Calculated properties

ωB97X-D3(BJ) gives the transition state of the gas-phase abstraction Ti(N(CH3)2)2Cl2 + SiH3 → Ti(N(CH3)2)2Cl + SiH3Cl (doublet path) a Ti···Cl separation in the bond undergoing cleavage of 2.38 angstrom, a MBO of the breaking Ti–Cl bond of 0.69, an interatomic distance R(Si-Cl) of the incipient bond of 2.43 angstrom and a BO_Mayer(Si–Cl) of the forming bond of 0.49.
ωB97X-D3(BJ) predicts that the pre-reaction complex of the gas-phase ligand exchange TiH2Cl2 + AlH3 → TiH3Cl + AlH2Cl (singlet) has a r_Ti–Cl (bond cleaved in the reaction) of 2.17 angstrom, a MBO of the Ti–Cl bond that breaks in the reaction of 1.17, a r_Al–H (bond cleaved in the reaction) of 1.74 angstrom, a MBO of the Al–H bond that breaks in the reaction of 0.42, a Ti-H bond distance (bond that forms during the reaction) of 1.78 angstrom and a Ti–H Mayer BO (bond made in the reaction) of 0.52.
ωB97X-D3(BJ) predicts that the gas-phase protonolysis TS for Ti(CH3)Cl3 + N2H4 → Ti(NH2NH)(CH3)Cl2 + HCl (singlet path) has a Ti···Cl separation in the bond undergoing cleavage of 3.98 angstrom, a MBO of the breaking Ti–Cl bond of 0.03, a H···N separation in the bond undergoing cleavage of 1.24 angstrom, a MBO of the breaking H–N bond of 0.47, an interatomic distance R(Ti-N) of the incipient bond of 1.99 angstrom and a BO_Mayer(Ti–N) of the forming bond of 1.21.
ωB97X-D3(BJ) predicts that the gas-phase silylation Ti(N(CH3)2)2Cl2 + Si2H6 → Ti(N(CH3)2)2(SiH3)Cl + SiH3Cl has a Ti–Cl interatomic distance for the bond that reacts in the first reactant of 2.23 angstrom, a Ti–Cl Mayer bond order in the first reactant (reacting bond) of 1.03, a Hirshfeld charge of Ti in the first reactant of 0.45 e, a Si–Si distance of the second reactant's reacting bond of 2.33 angstrom, a Mayer bond index of the reacting Si–Si bond of the second reactant of 0.95 and a reaction-site Si charge in the second reactant from Hirshfeld population analysis of 0.2 e.
ωB97X-D3(BJ) predicts that the transition state of the gas-phase protolysis Ti(NH2)CpCl2 + NH3 → Ti(NH2)2CpCl + HCl (singlet path, step 2 of 2) has a r_Ti–Cl (bond cleaved in the reaction) of 4.03 angstrom, a MBO of the Ti–Cl bond that breaks in the reaction of 0.04, a r_H–N (bond cleaved in the reaction) of 2.43 angstrom, a MBO of the H–N bond that breaks in the reaction of 0.00, a Ti-N bond distance (bond that forms during the reaction) of 1.89 angstrom and a Ti–N Mayer BO (bond made in the reaction) of 1.17.
ωB97X-D3(BJ) gives the gas-phase abstraction Ti(CH3)Cl3 + SiH3 → Ti(CH3)Cl2 + SiH3Cl a Ti–Cl interatomic distance for the bond that reacts in the first reactant of 2.17 angstrom, a Ti–Cl Mayer bond order in the first reactant (reacting bond) of 1.15 and a Hirshfeld charge of Ti in the first reactant of 0.45 e.